According to r²SCAN+rVV10, monoclinic C4H5EuN2O7S (space group P2_1/c) has a Eu magnetic moment of 5.98 μ_B. At the r²SCAN + spin-orbit coupling level, rhombohedral ZnCs4P2 (space group R-3m) shows a spin splitting ΔE_VB of 0.00 meV, a valence-band linear Rashba/Dresselhaus spin-splitting coefficient of 0.00 eV Å, a spin-orbit-induced spin splitting in the conduction band of 0.00 meV and a conduction-band spin-splitting coefficient α of 0.00 eV Å. According to r²SCAN, BaRh2Sn2 (space group Fddd) has a nearest-neighbour bond length d(Rh–Sn) of 2.59 Å and a nearest-neighbour bond length d(Ba–Rh) of 3.58 Å. According to r²SCAN, tetragonal AuMg4 (space group I4/m) has a density of electronic states at ε_F of 0.33 per eV per atom.